Relaxed structures from a DFT study of these cases:
- an O vacancy with added NH near the interface of nitrided SiO2 on the polar faces of 4H-SiC
- an O vacancy near the interface of nitrided SiO2 on the polar faces of 4H-SiC

They can include metastable forms and reference structures, such as a clean host or a free molecule. Learned potentials proposed many of the starting structures, and made any amorphous part.

A periodic cell (C83H4N14O61Si122, charge +4), relaxed in r2SCAN:
284
Lattice="11.0972 0 0 -0.4268 11.089 0 -0.4669 -0.38 26.8402" pbc="T T T"
C 7.981 0.712 0.533
C 3.261 7.252 0.627
C 0.236 7.916 0.63
C 2.02 2.064 0.706
C 6.314 6.511 0.726
C 10.122 2.946 0.782
N 5.002 1.387 0.918
C 1.206 5.047 0.853
N 8.386 8.794 0.888
N 5.403 9.584 0.86
N 2.453 10.271 0.938
N 10.542 10.979 0.898
N 7.086 3.616 0.964
N 4.182 4.28 0.969
N 9.237 5.832 1.001
Si 7.108 10.034 1.227
Si 1.573 0.349 1.343
Si 9.715 1.152 1.285
Si 6.679 1.909 1.331
Si 3.746 2.585 1.345
Si 5.032 7.896 1.274
Si 2.001 8.606 1.325
Si 10.047 9.318 1.28
Si 4.143 10.784 1.348
Si 0.754 3.323 1.411
Si 8.769 4.134 1.411
Si 5.827 4.767 1.425
Si 2.931 5.485 1.418
Si -0.164 6.228 1.45
Si 8.054 7.091 1.395
C 1.578 0.385 3.244
C 9.685 1.138 3.201
C 6.708 1.864 3.232
C 4.981 7.776 3.175
C 1.999 8.495 3.203
C 10.133 9.235 3.197
C 7.127 10.033 3.17
C 4.141 10.744 3.241
C 3.708 2.596 3.252
C 0.741 3.337 3.286
C 8.827 4.093 3.287
C 5.848 4.832 3.294
C 2.875 5.565 3.285
C -0.125 6.29 3.302
C 7.967 7.06 3.27
Si 6.698 8.312 3.849
Si 8.83 10.504 3.83
Si 6.274 0.155 3.866
Si 3.283 0.882 3.886
Si 0.294 1.615 3.877
Si 8.401 2.363 3.877
Si 5.418 3.094 3.89
Si 2.446 3.829 3.906
Si 10.54 4.562 3.912
Si 7.549 5.328 3.911
Si 4.573 6.064 3.894
Si 1.585 6.785 3.895
Si 9.688 7.539 3.894
Si 3.711 9.029 3.86
Si 0.719 9.76 3.866
C 8.835 10.486 5.742
C 6.274 0.144 5.769
C 3.288 0.88 5.784
C 0.299 1.613 5.774
C 8.41 2.357 5.774
C 5.426 3.099 5.782
C 2.443 3.84 5.794
C 10.546 4.574 5.795
C 7.554 5.327 5.794
C 4.573 6.07 5.784
C 1.583 6.798 5.787
C 9.684 7.541 5.783
C 6.688 8.288 5.756
C 3.708 9.012 5.761
C 0.727 9.742 5.765
Si 1.584 0.38 6.397
Si 9.69 1.119 6.388
Si 6.706 1.864 6.404
Si 3.725 2.604 6.41
Si 0.737 3.34 6.406
Si 8.835 4.086 6.402
Si 5.849 4.827 6.411
Si 2.871 5.566 6.412
Si -0.126 6.304 6.406
Si 7.975 7.05 6.406
Si 4.992 7.785 6.407
Si 2.008 8.515 6.413
Si 10.115 9.261 6.4
Si 7.126 10.002 6.393
Si 4.143 10.734 6.403
C 1.58 0.382 8.286
C 9.686 1.121 8.275
C 6.699 1.874 8.294
C 3.721 2.614 8.296
C 0.731 3.348 8.294
C 8.826 4.097 8.281
C 5.841 4.833 8.299
C 2.866 5.573 8.297
C -0.134 6.317 8.288
C 7.973 7.058 8.298
C 4.986 7.789 8.298
C 2.002 8.525 8.31
C 10.115 9.273 8.295
C 7.122 10.006 8.288
C 4.135 10.738 8.3
Si -0.12 -0.096 8.931
Si 7.982 0.638 8.922
Si 4.995 1.372 8.928
Si 2.024 2.097 8.909
Si 10.103 2.852 8.883
Si 7.126 3.603 8.924
Si 4.143 4.338 8.944
Si 1.158 5.094 8.909
Si 9.264 5.818 8.925
Si 6.268 6.555 8.937
Si 3.286 7.29 8.95
Si 0.291 8.033 8.944
Si 8.409 8.781 8.932
Si 5.418 9.501 8.94
Si 2.43 10.243 8.949
C -0.116 -0.082 10.841
C 7.977 0.648 10.818
C 4.979 1.377 10.825
C 2.023 2.097 10.794
C 10.096 2.858 10.753
C 7.127 3.614 10.815
C 1.152 5.106 10.79
C 9.263 5.825 10.823
C 6.266 6.562 10.831
C 0.274 8.039 10.848
C 8.408 8.798 10.823
C 5.408 9.499 10.839
C 4.14 4.345 10.851
C 3.274 7.292 10.852
C 2.418 10.243 10.859
Si 0.72 3.358 11.262
Si 9.686 1.156 11.427
Si 6.689 1.893 11.426
Si 8.842 4.095 11.421
Si 7.976 7.072 11.436
Si 1.587 0.399 11.503
Si 3.712 2.619 11.456
Si 5.856 4.844 11.477
Si 2.847 5.571 11.48
Si -0.136 6.312 11.481
Si 4.978 7.77 11.498
Si 1.977 8.513 11.49
Si 10.107 9.297 11.48
Si 7.11 10.015 11.456
Si 4.133 10.74 11.465
C 0.734 3.337 13.04
C 9.698 1.164 13.331
C 6.655 1.891 13.289
C 8.864 4.077 13.323
C 7.983 7.083 13.295
C 7.101 10.022 13.34
C 3.706 2.616 13.367
C 5.895 4.852 13.387
C 2.835 5.55 13.41
C -0.137 6.303 13.428
C 4.961 7.743 13.418
C 1.961 8.496 13.367
C 10.104 9.331 13.382
C 4.126 10.727 13.351
C 1.599 0.402 13.491
Si 2.359 3.81 13.85
Si 0.309 1.698 13.874
Si 10.587 4.531 13.88
Si 7.634 5.367 13.929
Si 3.673 8.998 13.946
Si 6.253 0.168 13.956
Si 3.338 0.896 14.031
Si 8.381 2.391 13.95
Si 5.448 3.153 14.009
Si 9.646 7.621 13.976
Si 6.686 8.282 13.986
Si 8.782 10.544 13.969
Si 4.562 5.994 14.075
Si 1.566 6.763 14.103
Si 0.709 9.728 14.097
C 0.708 3.346 14.718
O 7.943 5.473 15.527
H 6.699 8.279 15.465
O 3.639 1.003 15.641
N 8.3 2.24 15.628
O 3.47 8.976 15.559
O 8.576 10.721 15.598
N 6.293 0.407 15.691
O 4.542 5.67 15.697
N 9.474 7.796 15.675
N 5.407 3.113 15.755
N 0.721 9.425 15.827
N 1.653 6.807 15.856
Si 7.923 0.702 16.261
Si 5.062 1.472 16.328
Si 2.131 8.452 16.327
Si 8.995 6.316 16.436
O 10.392 5.441 16.578
Si 10.455 8.779 16.727
Si 5.021 4.512 16.769
Si 0.621 6.237 17.166
O 6.139 5.185 17.716
O 0.021 7.657 17.703
O 7.873 0.704 17.829
O 3.919 3.913 17.825
O 8.275 6.717 17.786
O 2.589 8.433 17.84
O 4.925 1.522 17.929
H 9.626 3.106 17.905
O 9.741 9.671 17.859
H 10.094 3.002 18.473
O 1.152 5.625 18.581
Si 6.913 6.331 18.566
O 6.023 7.671 18.722
O 0.334 0.587 18.831
Si 4.006 2.588 18.788
O 2.542 1.964 19.008
Si 10.033 10.443 19.256
Si 7.634 0.335 19.376
Si 2.491 8.825 19.4
O 2.138 10.4 19.444
O 6.032 10.306 19.464
Si 1.754 0.706 19.611
Si 5.557 8.783 19.812
O 9.045 -0.247 19.862
O 7.456 5.761 19.963
Si 0.694 6.338 20.018
O 3.965 8.681 20.022
O 10.159 6.185 20.125
O 1.437 7.795 20.086
O 7.44 1.727 20.169
O 4.663 2.839 20.228
O -0.347 9.754 20.573
Si 8.828 5.505 20.787
O 8.957 3.887 20.954
O 1.408 0.834 21.203
O 6.228 8.362 21.216
Si 7.946 2.691 21.386
O 1.226 5.601 21.371
Si 5.148 2.609 21.752
Si 0.215 10.625 21.844
O 6.571 3.355 21.956
O 5.411 1.052 22.145
O 8.597 6.186 22.233
O 7.559 10.409 22.189
O 8.681 1.804 22.531
Si 6.584 9.182 22.546
O 10.524 -0.038 22.797
O 4.003 3.119 22.763
O 1.275 9.865 22.816
Si 8.978 0.287 23.009
Si 1.327 5.757 22.964
O 5.273 9.786 23.27
O 2.378 6.908 23.415
Si 5.262 0.225 23.525
Si 7.748 6.635 23.505
O 7.321 8.177 23.539
O 1.849 4.371 23.579
O 6.431 5.7 23.683
O -0.057 6.134 23.716
O 3.71 0.218 23.906
Si 3.204 3.647 24.042
Si 2.029 10.345 24.166
O 8.634 0 24.592
O 4.592 7.3 24.746
Si 3.002 7.533 24.744
O 6.131 0.866 24.766
O 4.215 4.667 24.81
Si 5.311 5.843 24.813
O 8.668 6.551 24.829
Si 10.151 6.035 25.045
O 2.552 9.04 24.967
O 1.496 0.112 25.146
O 2.661 2.526 25.084
O -0.054 2.155 25.198
O 8.258 2.38 25.344
Si 7.594 0.872 25.476
O 10.003 4.474 25.466
Si 1.424 1.646 25.655
Si 9.732 2.908 25.789
O 2.526 6.681 26.114
O -0.244 7.171 26.101
O 6.14 5.877 26.217
H 0.788 4.659 26.603

A periodic cell (C83H4N14O61Si122, charge +4), relaxed in r2SCAN:
284
Lattice="11.0972 0 0 -0.4268 11.089 0 -0.4669 -0.38 26.8402" pbc="T T T"
C 7.985 0.713 0.531
C 3.261 7.253 0.633
C 0.235 7.917 0.64
C 2.022 2.065 0.708
C 6.317 6.509 0.728
C 10.126 2.947 0.785
N 5.005 1.385 0.92
C 1.208 5.046 0.855
N 8.391 8.791 0.89
N 5.407 9.582 0.861
N 2.455 10.269 0.94
N 10.545 10.978 0.9
N 7.09 3.615 0.967
N 4.185 4.278 0.971
N 9.239 5.832 1.005
Si 7.112 10.033 1.226
Si 1.576 0.348 1.345
Si 9.719 1.152 1.286
Si 6.682 1.907 1.332
Si 3.749 2.584 1.348
Si 5.036 7.894 1.276
Si 2.003 8.607 1.332
Si 10.051 9.318 1.288
Si 4.145 10.783 1.349
Si 0.757 3.322 1.415
Si 8.771 4.133 1.416
Si 5.83 4.765 1.429
Si 2.933 5.483 1.42
Si 8.058 7.09 1.399
Si -0.161 6.226 1.454
C 1.581 0.382 3.245
C 9.689 1.135 3.202
C 6.711 1.861 3.233
C 4.984 7.771 3.176
C 2.001 8.492 3.207
C 10.136 9.233 3.203
C 7.132 10.03 3.169
C 4.144 10.74 3.241
C 3.711 2.592 3.254
C 0.744 3.334 3.29
C 8.831 4.089 3.29
C 5.851 4.828 3.298
C 2.877 5.56 3.287
C -0.122 6.285 3.307
C 7.971 7.056 3.274
Si 6.701 8.309 3.849
Si 8.834 10.502 3.833
Si 6.278 0.15 3.864
Si 3.286 0.878 3.888
Si 0.298 1.612 3.882
Si 8.405 2.359 3.879
Si 5.42 3.088 3.892
Si 2.449 3.825 3.911
Si 10.544 4.557 3.918
Si 7.553 5.322 3.914
Si 4.574 6.059 3.896
Si 1.588 6.78 3.898
Si 9.693 7.535 3.899
Si 3.715 9.024 3.86
Si 0.723 9.758 3.871
C 8.84 10.483 5.745
C 6.279 0.135 5.763
C 3.292 0.873 5.786
C 0.304 1.608 5.78
C 8.416 2.349 5.775
C 5.428 3.089 5.784
C 2.446 3.832 5.8
C 10.552 4.565 5.802
C 7.56 5.318 5.798
C 4.573 6.062 5.786
C 1.588 6.789 5.788
C 9.691 7.532 5.788
C 6.692 8.281 5.756
C 3.712 9.003 5.757
C 0.733 9.738 5.769
Si 1.59 0.377 6.405
Si 9.696 1.116 6.395
Si 6.711 1.854 6.397
Si 3.726 2.595 6.417
Si 0.741 3.333 6.417
Si 8.842 4.075 6.409
Si 5.851 4.819 6.407
Si 2.871 5.557 6.42
Si -0.117 6.293 6.414
Si 7.979 7.042 6.404
Si 4.995 7.776 6.407
Si 2.014 8.506 6.412
Si 10.12 9.255 6.399
Si 7.131 9.995 6.391
Si 4.149 10.723 6.397
C 1.591 0.377 8.299
C 9.697 1.119 8.286
C 6.707 1.857 8.281
C 3.722 2.6 8.307
C 0.738 3.338 8.307
C 8.836 4.081 8.291
C 5.842 4.824 8.29
C 2.863 5.557 8.31
C -0.122 6.301 8.299
C 7.977 7.05 8.292
C 4.99 7.776 8.297
C 2.011 8.51 8.304
C 10.121 9.264 8.292
C 7.13 9.997 8.287
C 4.145 10.721 8.288
Si -0.114 -0.105 8.931
Si 7.992 0.629 8.921
Si 5.005 1.353 8.915
Si 2.021 2.096 8.937
Si 10.124 2.846 8.912
Si 7.121 3.587 8.905
Si 4.148 4.328 8.944
Si 1.16 5.068 8.942
Si 9.267 5.812 8.919
Si 6.274 6.543 8.931
Si 0.3 8.026 8.936
Si 8.416 8.771 8.928
Si 5.426 9.488 8.934
Si 2.443 10.226 8.939
Si 3.29 7.274 8.952
C -0.103 -0.096 10.84
C 7.997 0.637 10.82
C 5 1.345 10.799
C 2.024 2.091 10.842
C 10.125 2.857 10.802
C 7.11 3.593 10.779
C 4.147 4.331 10.847
C 1.152 5.071 10.848
C 9.262 5.822 10.805
C 6.274 6.548 10.825
C 0.286 8.035 10.83
C 8.418 8.787 10.818
C 5.423 9.479 10.832
C 2.441 10.213 10.839
C 3.282 7.265 10.857
Si 9.701 1.149 11.436
Si 6.697 1.876 11.411
Si 3.751 2.591 11.43
Si 0.74 3.332 11.412
Si 8.809 4.091 11.376
Si 7.981 7.064 11.432
Si 1.612 0.356 11.482
Si 5.86 4.83 11.466
Si 2.855 5.548 11.502
Si -0.14 6.32 11.47
Si 4.988 7.753 11.494
Si 1.988 8.489 11.483
Si 10.114 9.284 11.475
Si 7.121 10.002 11.452
Si 4.151 10.715 11.454
C 8.775 4.091 13.219
C 6.687 1.871 13.272
C 3.778 2.573 13.302
C 0.669 3.392 13.304
C 7.983 7.087 13.293
C 7.111 10.012 13.334
C 4.149 10.694 13.341
C 1.646 0.333 13.41
C 9.746 1.139 13.364
C 5.887 4.845 13.38
C 2.843 5.513 13.449
C -0.165 6.341 13.375
C 4.971 7.727 13.41
C 1.972 8.452 13.36
C 10.113 9.33 13.376
Si 10.428 4.612 13.84
Si 0.394 1.595 13.894
Si 8.376 2.414 13.913
Si 2.478 3.737 13.869
Si 7.616 5.375 13.919
Si 3.68 8.97 13.941
Si 6.264 0.158 13.953
Si 3.366 0.87 13.996
Si 5.476 3.135 13.988
Si 9.649 7.627 13.971
Si 6.687 8.279 13.983
Si 8.784 10.526 13.974
Si 4.567 5.987 14.078
Si 1.536 6.727 14.112
Si 0.734 9.696 14.07
C 1.217 2.896 14.915
H 10.333 4.43 15.268
O 7.99 5.471 15.514
H 6.704 8.276 15.461
O 3.659 0.984 15.606
N 8.506 2.201 15.575
O 3.478 8.917 15.553
O 8.571 10.701 15.6
N 6.312 0.407 15.681
N 5.425 3.105 15.741
H 0.653 3.428 15.672
O 4.563 5.675 15.699
N 9.527 7.792 15.678
N 0.753 9.441 15.806
N 1.586 6.784 15.875
Si 7.939 0.724 16.236
Si 5.074 1.455 16.308
Si 2.133 8.428 16.334
Si 8.951 6.371 16.484
Si -0.616 8.828 16.717
Si 5.034 4.505 16.76
O 10.285 5.526 16.938
Si 0.589 6.305 17.263
O 6.137 5.18 17.726
O 8.1 6.913 17.706
O 0.078 7.777 17.747
O 7.868 0.797 17.805
O 3.917 3.911 17.799
O 2.632 8.39 17.843
O 9.76 9.753 17.817
O 4.908 1.516 17.908
O 1.203 5.701 18.642
Si 6.832 6.393 18.557
Si 3.986 2.585 18.76
O 5.852 7.661 18.755
O 0.234 0.703 18.871
O 2.504 1.992 18.948
Si 9.993 10.495 19.241
Si 7.593 0.36 19.333
O 2.019 10.425 19.286
Si 2.447 8.87 19.376
O 5.984 10.339 19.388
Si 1.702 0.751 19.565
Si 5.482 8.842 19.808
O 8.547 10.804 19.82
O 7.469 5.847 19.924
O 10.164 6.23 20.135
Si 0.701 6.391 20.065
O 1.419 7.859 20.127
O 3.896 8.827 20.071
O 7.414 1.737 20.154
O 4.62 2.816 20.214
O -0.378 9.813 20.559
Si 8.821 5.537 20.759
O 8.924 3.912 20.878
O 1.459 0.841 21.179
O 6.198 8.435 21.194
Si 7.919 2.724 21.349
O 1.227 5.635 21.401
Si 5.125 2.623 21.736
Si 0.214 10.669 21.828
O 6.541 3.392 21.909
O 5.414 1.076 22.154
O 8.59 6.166 22.228
O 7.569 10.445 22.178
O 8.652 1.855 22.511
Si 6.591 9.22 22.532
O 10.528 0.053 22.767
O 3.987 3.14 22.753
O 1.249 9.889 22.813
Si 8.974 0.342 22.99
Si 1.327 5.776 22.992
O 5.295 9.814 23.291
O 2.39 6.919 23.431
Si 5.262 0.248 23.533
Si 7.746 6.646 23.491
O 7.337 8.191 23.493
O 1.839 4.385 23.602
O 6.422 5.723 23.679
O -0.059 6.16 23.732
O 3.705 0.227 23.895
Si 3.2 3.66 24.045
Si 2.02 10.36 24.157
O 8.636 0.038 24.573
O 6.124 0.893 24.777
O 4.214 4.681 24.808
Si 5.311 5.856 24.818
O 8.659 6.568 24.822
O 4.596 7.318 24.772
Si 3.007 7.551 24.757
O 2.547 9.058 24.962
O 1.492 0.125 25.144
O 2.667 2.533 25.087
Si 10.139 6.05 25.053
O -0.049 2.176 25.201
O 8.256 2.401 25.351
Si 7.594 0.892 25.474
O 9.997 4.49 25.472
Si 1.426 1.657 25.657
Si 9.733 2.921 25.794
O 2.522 6.695 26.121
O -0.253 7.181 26.111
O 6.144 5.872 26.221
H 0.788 4.659 26.604

A periodic cell (C83H4N14O61Si122, charge +2), relaxed in r2SCAN:
284
Lattice="11.0972 0 0 -0.4268 11.089 0 -0.4669 -0.38 26.8402" pbc="T T T"
C 7.996 0.701 0.541
C 2.034 2.059 0.717
C 3.294 7.289 0.698
C 0.216 7.948 0.695
C 10.138 2.94 0.799
C 6.351 6.515 0.759
N 5.012 1.377 0.928
C 1.222 5.057 0.869
N 8.383 8.785 0.893
N 5.413 9.566 0.871
N 2.456 10.249 0.947
N 10.551 10.97 0.904
N 7.103 3.607 0.977
N 4.2 4.284 0.98
N 9.259 5.823 1.015
Si 7.112 10.007 1.248
Si 9.737 1.135 1.305
Si 6.689 1.901 1.345
Si 5.035 7.852 1.276
Si 2 8.55 1.333
Si 10.054 9.288 1.296
Si 1.583 0.324 1.358
Si 3.764 2.587 1.36
Si 0.771 3.33 1.426
Si 8.785 4.134 1.429
Si 5.849 4.776 1.435
Si 2.951 5.514 1.425
Si 8.058 7.075 1.404
Si 4.145 10.757 1.357
Si -0.15 6.248 1.468
C 9.691 1.132 3.218
C 6.716 1.854 3.245
C 4.999 7.771 3.2
C 1.997 8.496 3.237
C 10.132 9.238 3.219
C 7.136 10.027 3.187
C 1.583 0.377 3.256
C 3.717 2.59 3.264
C 0.752 3.331 3.3
C 8.839 4.085 3.304
C 5.862 4.826 3.308
C 2.887 5.561 3.3
C -0.112 6.284 3.325
C 7.988 7.054 3.285
C 4.146 10.732 3.252
Si 8.844 10.486 3.843
Si 6.281 0.137 3.869
Si 3.292 0.868 3.887
Si 0.306 1.603 3.884
Si 8.414 2.35 3.884
Si 5.429 3.086 3.893
Si 2.459 3.827 3.911
Si 10.554 4.558 3.922
Si 7.565 5.324 3.918
Si 4.587 6.061 3.9
Si 1.597 6.785 3.906
Si 9.698 7.535 3.904
Si 6.705 8.295 3.851
Si 3.715 9.004 3.857
Si 0.728 9.739 3.873
C 6.278 0.132 5.778
C 3.294 0.871 5.793
C 0.306 1.606 5.789
C 8.417 2.346 5.788
C 5.43 3.089 5.792
C 2.45 3.832 5.808
C 10.556 4.564 5.812
C 7.565 5.317 5.808
C 4.579 6.06 5.798
C 1.592 6.79 5.807
C 9.697 7.531 5.801
C 6.699 8.277 5.766
C 3.714 9.001 5.775
C 0.733 9.739 5.784
C 8.842 10.479 5.763
Si 1.589 0.373 6.4
Si 9.696 1.11 6.392
Si 6.707 1.854 6.393
Si 3.725 2.595 6.409
Si 0.742 3.332 6.408
Si 8.842 4.076 6.403
Si 5.854 4.821 6.402
Si 2.874 5.561 6.415
Si -0.118 6.297 6.41
Si 7.983 7.046 6.402
Si 4.998 7.782 6.402
Si 2.011 8.514 6.415
Si 10.123 9.253 6.403
Si 7.131 9.992 6.388
Si 4.144 10.724 6.399
C 1.592 0.373 8.304
C 9.698 1.108 8.294
C 6.702 1.856 8.289
C 3.722 2.597 8.313
C 0.744 3.334 8.309
C 8.84 4.079 8.297
C 5.848 4.822 8.299
C 2.868 5.558 8.319
C -0.121 6.296 8.306
C 7.984 7.044 8.304
C 4.995 7.776 8.306
C 2.006 8.514 8.331
C 10.126 9.251 8.309
C 7.128 9.987 8.291
C 4.138 10.72 8.312
Si -0.107 -0.118 8.923
Si 7.98 0.622 8.898
Si 4.998 1.356 8.912
Si 2.018 2.088 8.922
Si 10.124 2.841 8.888
Si 7.126 3.586 8.897
Si 4.15 4.326 8.926
Si 1.157 5.07 8.922
Si 9.27 5.811 8.914
Si 6.276 6.547 8.922
Si 3.291 7.285 8.938
Si 0.296 8.011 8.95
Si 8.415 8.77 8.922
Si 5.422 9.493 8.931
Si 2.431 10.236 8.957
C -0.099 -0.115 10.834
C 7.972 0.625 10.793
C 4.996 1.348 10.824
C 2.024 2.085 10.841
C 10.125 2.841 10.783
C 7.124 3.59 10.789
C 4.153 4.328 10.849
C 1.158 5.069 10.838
C 9.269 5.812 10.818
C 6.277 6.548 10.829
C 8.417 8.78 10.829
C 5.413 9.484 10.846
C 3.285 7.286 10.857
C 0.284 7.995 10.878
C 2.421 10.231 10.898
Si 9.692 1.106 11.361
Si 6.7 1.868 11.392
Si 3.739 2.587 11.41
Si 0.737 3.33 11.36
Si 8.839 4.082 11.358
Si 5.875 4.829 11.447
Si 2.865 5.569 11.434
Si 7.989 7.055 11.424
Si 7.118 9.995 11.434
Si 1.578 0.382 11.534
Si -0.141 6.263 11.515
Si 4.995 7.756 11.482
Si 1.981 8.49 11.499
Si 10.124 9.263 11.466
Si 4.143 10.716 11.472
C 9.664 1.111 13.212
C 8.826 4.059 13.221
C 6.68 1.878 13.285
C 0.777 3.319 13.269
C 7.997 7.068 13.301
C 7.11 10.001 13.337
C 3.766 2.596 13.362
C 5.912 4.848 13.372
C 2.87 5.554 13.407
C 4.979 7.736 13.412
C 1.966 8.461 13.389
C 10.125 9.297 13.38
C 4.145 10.716 13.382
C -0.17 6.209 13.508
C 1.564 0.409 13.589
Si 2.465 3.812 13.598
Si 8.396 2.356 13.739
Si 7.657 5.346 13.886
Si 3.685 8.977 13.945
Si 8.806 10.516 13.889
Si 6.288 0.162 13.951
Si 0.165 1.698 13.987
Si 5.486 3.153 13.985
Si 10.493 4.345 13.989
Si 9.668 7.586 13.973
Si 6.699 8.267 13.975
Si 3.345 0.881 14.053
Si 4.599 5.998 14.05
Si 1.543 6.719 14.114
Si 0.723 9.711 14.105
C 10.33 2.752 15.375
N 8.825 2.348 15.531
O 8.062 5.378 15.501
H 6.715 8.264 15.457
O 8.678 10.767 15.539
O 3.759 1.022 15.649
O 3.505 8.947 15.568
N 6.467 0.516 15.684
N 5.5 3.149 15.743
O 4.575 5.694 15.681
N 9.512 7.78 15.682
N 0.756 9.399 15.843
N 1.665 6.77 15.879
H 8.365 3.131 16.006
Si 8.093 0.751 16.218
Si 5.179 1.521 16.317
Si 2.164 8.419 16.32
H -0.338 2.911 16.362
Si 9.039 6.308 16.43
Si 5.053 4.53 16.736
O 10.422 5.432 16.686
Si -0.609 8.771 16.727
Si 0.654 6.258 17.223
O 6.167 5.193 17.705
O 8.27 6.731 17.744
O 0.037 7.674 17.742
O 8.05 0.948 17.778
O 3.945 3.928 17.788
O 2.625 8.361 17.837
O 9.768 9.7 17.833
O 5.03 1.574 17.923
Si 6.913 6.37 18.539
O 1.193 5.652 18.636
O 6.013 7.709 18.649
O 0.328 0.651 18.795
Si 4.048 2.607 18.758
O 2.582 1.958 18.905
O 6.091 10.374 19.247
Si 10.054 10.483 19.227
Si 7.677 0.424 19.287
O 2.107 10.404 19.317
Si 2.516 8.843 19.369
Si 1.774 0.729 19.542
Si 5.597 8.874 19.709
O 9.052 -0.208 19.797
O 7.464 5.838 19.945
O 4.009 8.806 19.969
O 7.438 1.771 20.125
O 10.171 6.233 20.121
Si 0.715 6.378 20.066
O 1.481 7.832 20.109
O 4.64 2.856 20.221
O -0.33 9.818 20.55
Si 8.835 5.54 20.77
O 8.949 3.911 20.852
O 1.48 0.861 21.138
O 6.309 8.492 21.093
Si 7.939 2.737 21.351
O 1.214 5.645 21.415
Si 5.142 2.647 21.752
Si 0.252 10.691 21.824
O 6.565 3.413 21.898
O 5.454 1.098 22.135
O 8.596 6.148 22.232
O 7.631 10.454 22.151
O 8.67 1.861 22.498
Si 6.643 9.229 22.482
O 10.561 0.09 22.741
O 3.996 3.142 22.756
O 1.29 9.915 22.791
Si 9.006 0.353 23
Si 1.312 5.785 23.024
O 5.322 9.819 23.192
O 7.354 8.179 23.434
Si 5.298 0.244 23.508
Si 7.743 6.627 23.5
O 2.368 6.928 23.45
O 1.843 4.377 23.578
O 6.412 5.721 23.666
O -0.086 6.137 23.741
O 3.74 0.235 23.852
Si 3.202 3.669 24.056
Si 2.061 10.366 24.156
O 8.663 0.025 24.564
O 4.608 7.326 24.714
O 6.168 0.855 24.753
O 4.221 4.686 24.794
Si 5.316 5.869 24.836
O 8.647 6.557 24.817
Si 3.011 7.533 24.797
O 2.597 9.07 24.933
O 1.523 0.137 25.118
O 2.672 2.533 25.079
Si 10.134 6.059 25.1
O -0.039 2.168 25.208
O 8.279 2.372 25.348
Si 7.621 0.865 25.501
O 9.984 4.477 25.464
Si 1.437 1.657 25.677
Si 9.744 2.917 25.817
O 2.532 6.709 26.122
O -0.276 7.146 26.128
O 6.155 5.863 26.213
H 0.797 4.683 26.619
